Lu₅Sn₃ [P6₃/mcm, No. 193] by r²SCAN -> density of states within about 0.4 eV of the Fermi energy 0.466 states/eV per atom
V3Mo3Sb2 [R32], W substituting for Mo, 1 in 12 by HISS -> density of states within about 0.4 eV of the Fermi energy 0.463 states/eV per atom
Zn₂PBr [I4̄2d, No. 122], neutral interstitial H, periodic cell with 32 atoms by GGA-PBEsol -> net magnetic moment of the simulation cell (spin only) 0.991 μB, maximum local spin moment 0.210 μB
Ru₃Co₂Ni₂ [Cm, No. 8] by HISS -> total magnetic moment per atom 1.46 Bohr magnetons per atom
NbPtGe (112̄0) surface [P6̄m2, No. 187], film thickness 8.6 Å by r²SCAN -> density of states within about 0.2 eV of the Fermi energy 0.520 states/eV per atom
Pt₅NiAl₉ [P3m1, No. 156], neutral Al vacancy defect (site 8 of 9), periodic cell with 45 atoms by optB86b-vdW -> density of states within about 0.4 eV of the Fermi energy 0.261 states/eV per atom
La₅As₄Bi (112̄0) surface [R3̄m, No. 166], film thickness 8.7 Å by HSE (remark: doubtful: it includes the strain energy of another functional's geometry) -> surface energy σ 1.06 J m-2
KAg₃Te₂ (110) surface [C2/m, No. 12], film thickness 13.0 Å by HSE -> calculated lowest direct band-gap energy E_dir 1.517 eV